First-principles data

We ran r²SCAN50 on NiSr₂BaS₄ (C2/c) (remark: not the ground state) and found that its largest on-site spin moment is 1.817 μ_B.
We ran HSE06 hybrid DFT on Cu2GeSTe2 (Imm2) (+3% uniaxial strain along [001], other dimensions held) and found that its theoretical band-gap energy is 0.00 eV.